{"formula": "Sc7As3Se", "sg": "P4/nmm", "xc": "DFT (r2SCAN)", "elongation of the equilibrium crystal habit": 1, "flatness of the Wulff construction": 1.39, "surface area fraction of the dominant form on the equilibrium crystal shape [%]": 43, "average surface energy of the equilibrium crystal shape [J/m^2]": 0.92, "formation energy E_f of 5 nm NPs [eV atom⁻¹]": -1.059, "Wulff crystal sphericity": 0.88}
{"formula": "Hf2Zr7InC8Sb", "sg": "R3m", "xc": "DFT (r2SCAN)", "elongation of the equilibrium crystal habit": 1, "surface area fraction of the dominant form on the equilibrium crystal shape [%]": 93, "average surface energy of the equilibrium crystal shape [J/m^2]": 0.31}
{"formula": "Ti2TaO6", "sg": "C2/m", "xc": "r²SCAN+U", "elongation of the equilibrium crystal habit": 1.05, "surface area fraction of the dominant form on the equilibrium crystal shape [%]": 26, "average surface energy of the equilibrium crystal shape [J/m^2]": 1.11, "formation energy E_f of 5 nm NPs [eV atom⁻¹]": -3.116}
{"formula": "Rb2NaLiCa4I12", "sg": "P21/c", "xc": "r²SCAN+rVV10", "elongation of the equilibrium crystal habit": 1.13, "flatness of the Wulff construction": 1.08, "surface area fraction of the dominant form on the equilibrium crystal shape [%]": 19, "average surface energy of the equilibrium crystal shape [J/m^2]": 0.26, "formation energy E_f of 5 nm NPs [eV atom⁻¹]": -1.649, "Wulff crystal sphericity": 0.95}
{"formula": "Sc2ZrN2", "sg": "Immm", "xc": "DFT (r2SCAN)", "elongation of the equilibrium crystal habit": 1.07, "flatness of the Wulff construction": 1.04, "surface area fraction of the dominant form on the equilibrium crystal shape [%]": 62, "average surface energy of the equilibrium crystal shape [J/m^2]": 1.51, "formation energy E_f of 5 nm NPs [eV atom⁻¹]": -1.492, "Wulff crystal sphericity": 0.84}
{"formula": "RbHf5N6", "sg": "P63/mmc", "xc": "DFT (r2SCAN)", "elongation of the equilibrium crystal habit": 1, "flatness of the Wulff construction": 8.12, "surface area fraction of the dominant form on the equilibrium crystal shape [%]": 81, "average surface energy of the equilibrium crystal shape [J/m^2]": 0.55, "Wulff crystal sphericity": 0.49}
{"formula": "InN", "xc": "DFT (r2SCAN)", "elongation of the equilibrium crystal habit": 1.45, "flatness of the Wulff construction": 1, "surface area fraction of the dominant form on the equilibrium crystal shape [%]": 31, "average surface energy of the equilibrium crystal shape [J/m^2]": 1.69, "formation energy E_f of 5 nm NPs [eV atom⁻¹]": 0.111, "Wulff crystal sphericity": 0.94}
{"formula": "Hf11Sn2N10", "sg": "P-3m1", "xc": "DFT (r2SCAN)", "elongation of the equilibrium crystal habit": 1, "flatness of the Wulff construction": 4.9, "surface area fraction of the dominant form on the equilibrium crystal shape [%]": 73, "average surface energy of the equilibrium crystal shape [J/m^2]": 0.70, "formation energy E_f of 5 nm NPs [eV atom⁻¹]": -1.553, "Wulff crystal sphericity": 0.60}